Computed values

When Li2TlBi in Fm-3m is calculated with r2SCAN meta-GGA, the average volume per atom is 22.9 Å³/atom.